Hf(NO3)4 adsorbed on a full inhibitor layer of (dimethylamino)trimethylsilane (bound by SiMe3(NMe2) + H* → SiC3H9* + C2H7N; 2.5 per nm²) on OH-terminated amorphous HfO2 (6.7 OH nm⁻²) (1.19 nm² slab cell, gas phase at 10 Pa) was studied in transition-state theory on HSE06-D3(BJ)//r2SCAN+rVV10 (remark: not checked against measurements; it binds more strongly between the inhibitors; one patch of a glass that a learned potential made; rates may be too high at low temperature; with estimated vibrations), where its log10(equilibrium coverage) of the molecularly adsorbed species at 250 °C, as a fraction of sites and with reactions neglected equals -8.1.